Simulation summary

AgAlTe₂ (space group R3̄m), neutral Liᵢ center, 28-atom simulation cell | PBEsol (remark: doubtful) | average DOS within approximately ±0.4 eV of the Fermi level: 0.248 states/eV per atom
rocksalt CsI, (001) facet, film 7.6 angstroms in thickness | HSE06@PBE | calculated min. direct gap: 4.885 eV [experiment: bulk CsI (Pm-3m): band gap = 6.2 eV]